Computed values

r2SCAN+rVV10 run on amorphous Al2O3 with 7.2 OH per nm², reaction O-H* + WF6 → O-WF5* + HF at a full inhibitor layer of bis(dimethylamino)dimethylsilane (bound by SiMe2(NMe2)2 + H* → SiC4H12N* + C2H7N; 1.8 per nm²), less one molecule per cell,, 1.11 nm² cell (remark: not checked against measurements; one patch of a glass that a learned potential made; the slab has a lower form) finished: transition-state energy (relative to the separated reactants) = -0.34 eV, activation barrier (from the adsorbed state) = 0.75 eV, shift of the transition-state energy by the inhibitor (inhibited less uninhibited surface, each at its best site) = 0.38 eV
r2SCAN+rVV10 run on a-TiO₂ with a surface OH coverage of 4.1 per nm², reaction O-H* + HfCl4 → O-HfCl3* + HCl at a full inhibitor layer of trimethoxy(propyl)silane (bound by Si(nPr)(OMe)3 + H* → SiC5H13O2* + CH4O; 2.0 per nm²), less one molecule per cell,, simulation cell cross-section 1.46 nm² (remark: not checked against measurements; an unconfirmed saddle; one patch of a glass that a learned potential made) finished: transition-state energy (relative to the separated reactants) = -1.21 eV, activation barrier (from the adsorbed state) = 0.61 eV, shift of the transition-state energy by the inhibitor (inhibited less uninhibited surface, each at its best site) = 0.26 eV
optB88-vdW//r2SCAN+rVV10 run on amorphous Si₃N₄ with surface densities of 4.3 NH₂ and 4.3 NH per nm², reaction N-H* + Ru(tmm)(CO)3 → N-Ru(CO)3(tmm·H)* (Ru(tmm)(CO)3 = tricarbonyl(trimethylenemethane)ruthenium) at a full inhibitor layer of dichlorodimethylsilane (bound by SiMe2Cl2 + H* → SiC2H6Cl* + HCl; 2.6 per nm²), less one molecule per cell,, simulation cell cross-section 1.16 nm² (remark: not checked against measurements; from a constrained structure, not a true saddle; its edge-sharing tetrahedra may be unusually reactive; one patch of a glass that a learned potential made; the slab has a lower form; the true top may be higher) finished: transition-state energy (relative to the separated reactants) = 0.36 eV, activation barrier (from the adsorbed state) = 1.16 eV, shift of the transition-state energy by the inhibitor (inhibited less uninhibited surface, each at its best site) = 0.23 eV
r2SCAN+rVV10 run on pristine Cu(111), reaction [C6H6N]* + CoCp2 → C5H5* + [C6H6N]Co(C5H5) (CoCp2 = bis(cyclopentadienyl)cobalt) at a full inhibitor layer of aniline (bound by aniline → C6H6N* + ½ H2; 5.4 per nm²), simulation cell cross-section 1.48 nm² (remark: not checked against measurements; a surface atom is drawn up, over an unknown barrier; an inhibitor lifts off the surface, over an unknown barrier; from a constrained structure, not a true saddle) finished: transition-state energy (relative to the separated reactants) = 2.40 eV, activation barrier (from the adsorbed state) = 2.98 eV
RPBE//r2SCAN+rVV10 run on α-cristobalite SiO2(101) with 4.9 single silanols per nm², etch step (*O)3ZrF + HF(g) → (*O)2ZrF2···*OH (HF adding across the Zr-O back bond; Zr in place of the reacting Si atom), 1.63 nm² cell (remark: r2SCAN+rVV10 missed its lab check on barriers; a lower path may exist) finished: transition-state energy (relative to the separated reactants) = -0.02 eV, reverse barrier = 0.37 eV
r2SCAN+rVV10 run on pristine W(110), reaction MoCl5 → MoCl4* + Cl* at a full inhibitor layer of CF3COOH (bound by CF3COOH → C2OF3* + O* + ½ H2; 3.4 per nm²), less one molecule per cell,, simulation cell cross-section 1.48 nm² (remark: not checked against measurements; from a constrained structure, not a true saddle) finished: transition-state energy (relative to the separated reactants) = -3.00 eV, shift of the transition-state energy by the inhibitor (inhibited less uninhibited surface, each at its best site) = 3.76 eV
optB88-vdW//r2SCAN+rVV10 run on bare TiN(100), reaction MoCp2H2 → C10H11Mo* + H* (by C-H scission, with the H going to the surface's N; MoCp2H2 = bis(cyclopentadienyl)dihydridomolybdenum), 1.16 nm² cell (remark: r2SCAN+rVV10 missed its lab check on barriers; a higher saddle may lie on the way; crowded by its periodic images) finished: transition-state energy (relative to the separated reactants) = -0.72 eV
r2SCAN on r2SCAN+rVV10 geometries run on amorphous Si₃₆F₈O₆₈ representing fluorosilicate glass (SiOF) with 7 at.% F, reaction Si-O + NH3 → Si-NH2 + H-O of one molecule with one Si-O bond, single site selected for low E_TS, d(Si–O) = 1.61 Å, θ(Si–O–Si) = 135°, attacked Si bonded to 1 F + 3 O, leaving O to 2 Si (remark: barely checked against measurements; the glass is a bond-switching model; probably about 0.2 eV too low, to judge by coupled cluster on molecules) finished: transition-state energy (relative to the free gas and the empty glass) = 0.89 eV
HSE06-D3(BJ)//r2SCAN+rVV10 run on amorphous MoO₃ with an OH density of 4.1 nm⁻², as a model of native Mo oxide, reaction HfCp(NMe2)3 → Hf(C5H5)(NMe2)2* + NMe2* (HfCp(NMe2)3 = (cyclopentadienyl)tris(dimethylamido)hafnium), simulation cell cross-section 1.46 nm² (remark: r2SCAN+rVV10 missed its lab check on barriers; a lower path may exist; its electronic state is in doubt; one patch of a glass that a learned potential made; the path was followed in a higher electronic state) finished: transition-state energy (relative to the separated reactants) = -0.47 eV
optB88-vdW//r2SCAN+rVV10 run on pristine Ru(0001), reaction Ta(NMe2)5 → C10H29N5Ta* + H* (by C-H scission; Ta(NMe2)5 = pentakis(dimethylamido)tantalum) at a full inhibitor layer of (dimethylamino)trimethylsilane (bound by SiMe3(NMe2) → SiC5H14N* + ½ H2; 1.9 per nm²), simulation cell cross-section 1.57 nm² (remark: not checked against measurements; an unconfirmed saddle; the inhibitors move aside, over an unknown barrier) finished: transition-state energy (relative to the separated reactants) = 0.03 eV, activation barrier (from the adsorbed state) = 0.85 eV, shift of the transition-state energy by the inhibitor (inhibited less uninhibited surface, each at its best site) = 1.34 eV
r2SCAN+rVV10 run on amorphous SiBCN with 8% H (modelled as Si28B24N54C8H10), reaction B-N + HF → B-F + H-N of one molecule with one B-N bond, at one 1.44 Å bond picked for a low transition state, with the attacked B bonded to 3 N, and the leaving N to 1 H, 1 B and 1 Si at angles of 116° and 118° to the bond (remark: barely checked against measurements; the glass is a bond-switching model; this glass's gap and easiest reactions may be those of defects; probably about 0.2 eV too low, to judge by coupled cluster on molecules; the highest of 2 saddles; the attacked bond doesn't fully break) finished: transition-state energy (relative to the free gas and the empty glass) = -0.20 eV, activation barrier (from the molecule's lowest state beside the bond) = 0.49 eV
HSE06-D3(BJ)//r2SCAN+rVV10 run on amorphous HfO2 with 6.7 OH per nm², reaction [C4H10O3P]H* + Hf(MeCp)2Me(OMe) → [C4H10O3P]Hf(MeCp)2(OMe)* + CH4 (Hf(MeCp)2Me(OMe) = methoxo(methyl)bis(methylcyclopentadienyl)hafnium) at a full inhibitor layer of butylphosphonic acid (bound by BuPO3H2 + OH* → PC4H10O3* + H2O; 3.3 per nm²), 1.19 nm² cell (remark: not checked against measurements; one patch of a glass that a learned potential made) finished: transition-state energy (relative to the separated reactants) = 0.09 eV, activation barrier (from the adsorbed state) = 1.01 eV